Simulation summary

interstitial Cl near the interface of HfO2/SiO2 on Si(001) (model 2), 1.7 Å into the amorphous SiO2 from interface 4, the lower (001) face of Si against SiO2, bonded to 1 Si at charge +1, bonded to 1 Hf + 1 Si at charge -1, Fermi level at the VBM of Si, against Cl2 molecules by HISS (remark: one site in one model; its rebonding leaves an atom further out short of a bond; not converged with the cell's size; not checked against measurements) -> formation energy, charge state +1 -1.00 eV
reactant complex of the gas-phase protolysis Co(tmeda)Cl2 + H2O2 → Co(tmeda)(OOH)Cl + HCl, quartet; tmeda: tetramethylethylenediamine by ωB97M-V//ωB97X-D3(BJ) (remark: not checked against measurements) -> H(298 K) − ΣH(free reactants, 298 K) -66.3 kJ/mol
substitutional Sc at the Ni site 0.3 Å below the Ni/Si-terminated NiSi(111) surface, off-site relaxation of Sc, indices for a cell with b < a < c by r2SCAN+rVV10 on rescaled rev-vdW-DF2 geometries (remark: the same calculation in rev-vdW-DF2 missed its lab check on pure metals; a host atom moved far off its site; reference state: metastable, as a structure with a displaced host atom lies lower) -> E_seg (vs. equivalent site 4.0 Å deep, negative when this site is preferred) -2.29 eV
Li/Hf co-doped zinc-blende AlN (12.5% Li and 25% Hf, as fractions of cation sites), cell and ions relaxed to zero stress, single Al₃₀Hf₁₂Li₆N₄₈ SQS cell by HSE06 on r2SCAN+rVV10 geometries (remark: this method missed its lab check) -> calculated bandgap energy (counting any defect levels) 1.67 eV
α-cristobalite SiO₂(101) surface with 4.9 single silanol groups per nm², C atom (in C7H9MgO3; bonded to H, 2 C and Mg) of the adsorbed product of the step O-Mg(EtCp)* + O3 → O-Mg(EtCpO3)* (earlier: Mg(EtCp)2 binds at O-H and loses EtCp as EtCpH), θ = 0.61 nm⁻² by r2SCAN+rVV10 (remark: the product may have lower forms) -> bond distance R(C–H) 1.09 Å, d_min(C–C) 1.44 Å, max. C-C bond distance 1.53 Å, bond distance R(C–Mg) 2.20 Å, vertical position with respect to the top non-H surface atom prior to adsorption 2.4 Å
gaseous InMe(NMe3), name: methyl(trimethylamine)indium by binary-encounter-Bethe (BEB) theory on G0W0 levels//ωB97X-D3(BJ) (remark: not checked against measurements) -> total cross section for ionization by electron impact at 50 eV 19.5 Å², total cross section for ionization by electron impact at 70 eV 20.3 Å², total cross section for ionization by electron impact at 100 eV 19.6 Å², total cross section for ionization by electron impact at 200 eV 15.6 Å², total cross section for ionization by electron impact at 500 eV 9.21 Å², total cross section for ionization by electron impact at 1000 eV 5.62 Å²
Pt_6 cluster supported on a MoTe₂ monolayer by r2SCAN+rVV10 (remark: this method missed its lab check; reactions weren't searched for, so a lower one may exist) -> energy of the surface-bond-breaking configuration relative to the lowest-energy intact configuration -2.50 eV
SiH₃CH₃ adsorbate on Si-terminated Mo₃Si(110) bearing 5.9 I atoms nm⁻², supercell area of 1.35 nm² by r2SCAN+rVV10//rev-vdW-DF2 (remark: a rough estimate, and no saddle; the path's top lies elsewhere) -> penetration energy of the molecule through the preadsorbed layer vs. gas phase 1.19 eV
amorphous Ga-Zn oxide (Ga:Zn = 1:1), O atom (bonded to 4 Zn; 2.62 Å from the defect) at an O vacancy holding one H (charge -1; as H on metal; the missing O was bonded to 1 Ga and 3 Zn; nearest metals Zn at 1.7 Å, Ga at 1.7 Å, Zn at 1.8 Å, Zn at 2.1 Å and Zn at 3.7 Å) by LAK on r2SCAN geometries (remark: such values missed their lab check; a learned potential made the glass; it may ionize in a larger cell; metals trap two of the electrons; the sign means little, as η is near 1) -> ¹⁷O quadrupolar coupling constant C_Q 2.14 MHz
Si-rich a-SiN:H (13% H) containing one added Ir atom, charge state -1, averaged over the lowest-energy site in each cell by r²SCAN (remark: the glass is a bond-switching model) -> total spin magnetic moment 0.0 μB
rutile GeO2 (P42/mnm) with F on 3.12% of the O sites (2.2×10²¹ cm⁻³), periodic array of neutral dopants, at the undoped r2SCAN lattice, no spin-orbit coupling by TASK on r2SCAN geometries (remark: not checked against measurements) -> doped-to-undoped band velocity ratio at the Fermi surface, corrected for supercell band folding 1, band-unfolding weight on the Fermi surface 97 %, F contribution to the band at the Fermi level 1.3 %, contribution of the replaced host atom to the band at the Fermi surface before doping 1.4 %
gaseous Co(NH2)(cod), name: amido(1,5-cyclooctadiene)cobalt by binary-encounter-Bethe (BEB) theory on Hartree-Fock orbitals with an ωB97M-V threshold (remark: not checked against measurements) -> total cross section for ionization by electron impact at 50 eV 22.2 Å², total cross section for ionization by electron impact at 70 eV 24.0 Å², total cross section for ionization by electron impact at 100 eV 23.8 Å², total cross section for ionization by electron impact at 200 eV 19.6 Å², total cross section for ionization by electron impact at 500 eV 11.9 Å², total cross section for ionization by electron impact at 1000 eV 7.35 Å²
single Bi atom adsorbed at a close-packed step of Au(100) by transition-state theory on r2SCAN+rVV10 (remark: this method missed its lab check on barriers) -> rate constant k(25 °C) per path for terrace hops 0.017 s⁻¹, rate constant k(100 °C) per path for terrace hops 11 s⁻¹, rate constant k(250 °C) per path for terrace hops 17000 s⁻¹, rate constant k(400 °C) per path for terrace hops 1e+06 s⁻¹
transition state of the gas-phase ligand exchange Zr(N(CH3)2)4 + Si2H6 → ZrH(N(CH3)2)3 + CH3N(CH3)SiH2SiH3, on the singlet surface by ωB97X-D3(BJ) -> bond-forming Si···N distance 1.96 Å, forming-bond Si-N Mayer BO 0.64
untwisted (0°) bilayer of MgBr₂ atop ZrSe₂ under in-plane interlayer translation from AbC AbC to AbC BcA, bottom-up stacking notation, uppercase anions, strained into a commensurate 1×1 cell by rev-vdW-DF2 (remark: not checked against measurements; sensitive to the choice of valence shells) -> interlayer binding energy in AbC AbC stacking 15.51 meV/Å², sliding barrier out of AbC AbC stacking 19.10 meV per unit cell, areal energy barrier to sliding, leaving the AbC AbC stacking configuration 1.534 meV/Å², sliding barrier relative to AbC BcA stacking 6.42 meV per unit cell, peak sliding shear stress from the AbC AbC stacking configuration 309 MPa
Nb adatom on a free-standing 1H-WSe₂ monolayer with two neighbouring V_Se2 column vacancies, top and bottom Se missing in each, at the saddle point for penetration through the sheet by r2SCAN+rVV10 -> energy cost of deforming the sheet 2.86 eV